{"formula": "Hg2Mn3Se4Te", "sg": "No. 44", "xc": "r2SCAN meta-GGA", "density [g/cm³]": 5.897, "mean distance to the nearest neighbour [Å]": 2.616, "lattice constant a [Å]": 4.332, "lattice constant b [Å]": 4.347, "lattice constant c [Å]": 30.19, "mean distance from the Mn site to its 4 nearest neighbours [Å]": 2.599}